Compound, Space group, Method, Formation energy per atom [eV/atom], experimental value
NpThK2O6, "Fm-3m, No. 225", r2SCAN, -3.1, -
InCoY4Ge4, "C2/m, No. 12", r2SCAN, -0.8, -
La10Si8N3, "P-62m, No. 189", r2SCAN, -1.0, -
Al4IrRhNi2, "R-3m, No. 166", r2SCAN, -0.8, -
Ti3La3O8Se2, "P2_1/m, No. 11", r2SCAN+U, -3.3, -
Fe2Rh3Zn, P4/mmm, r2SCAN, -0.4, -
Fe4SrAs12 skutterudite, -, r2SCAN, -0.3, -
Sn2In, "I4/mmm, No. 139", r2SCAN, 0.2, -
AlNi2Y2, "Cmmm, No. 65", r2SCAN, -0.5, -
MnSrF4, "Cmcm, No. 63", r2SCAN+U, -3.5, -
Ru2TaIn, P4/mmm, r2SCAN, -0.3, -
Al5W2, "P4/mbm, No. 127", r2SCAN, -0.1, -
Ti6SnBi, Pm-3, r2SCAN, -0.3, -
CdCl2-type CdBr2, R-3m, r2SCAN+rVV10, -1.0, formation enthalpy = -314 kJ/mol (298 K)
Sc2YLaS4, "P2/m, No. 10", r2SCAN, -2.2, -
Y2AuGe2, P4/mbm, r2SCAN, -0.9, -
FeRaN3, "Cmcm, No. 63", r2SCAN, -0.5, -
Au8V, "I4/mmm, No. 139", r2SCAN, 0.0, -
beta-Dy2B4O9, -, r2SCAN, -3.1, -
TlRbCs2F4, "P2/m, No. 10", r2SCAN, -2.6, -
InZnAu, "F-43m, No. 216", r2SCAN, -0.2, -
Ni3Fe2, "R-3m, No. 166", r2SCAN, 0.0, -
RhNiSr2O5, "Cc, No. 9", r2SCAN+U, -2.0, -
RbNa(SH)2, I4/m, r2SCAN, -0.8, -